DFT results

* amorphous InGaZnO₄ generated with a cooling rate of 270 K/ps, O atom (bonded to 2 In and 2 Zn; 2.91 Å from the defect) at interstitial H (charge +1; as a hydroxyl; nearest metals Zn at 2.5 Å, Ga at 2.6 Å, In at 2.6 Å, Zn at 2.9 Å and In at 3.1 Å): r2SCAN meta-GGA (remark: not checked against measurements; a learned potential made the glass; without the cell's charged background, about 0.2 eV higher per unit of positive charge; with the core hole its sign may differ) initial-state O 1s binding-energy shift (relative to its element's mean in the defect-free film) -0.01 eV, initial-state O 1s binding-energy shift (relative to the same atom without the defect) 0.18 eV
* SiO₂(0001) (α-quartz, 9.7 geminal silanols/nm²), O atom (bonded to C and Al; accepting an H bond from O) of intact adsorbed AlMe2(OiPr), coverage 0.70 per nm²: r²SCAN+rVV10 bond length O-C 1.43 Å, bond length O-Al 1.78 Å, hydrogen-bond length from H to its acceptor (accepted from O) 1.45 Å, height above the adsorbate-free surface's top heavy atom 1.6 Å
* clean Ru(0001), reaction [C5H9O2]* + HfCl4 → Cl* + [C5H9O2]HfCl3* at a full inhibitor layer of pivalic acid (bound by tBuCOOH → C5H9O2* + ½ H2; 3.8 per nm²), 1.57 nm² cell: r²SCAN+rVV10 Bader charge of the reacting Ru atom at the transition state 0.09 e, Bader charge of the reacting O atom at the transition state -1.28 e, Bader charge of the reacting Hf atom at the transition state 2.50 e, Bader charge of the reacting Cl atom at the transition state -0.65 e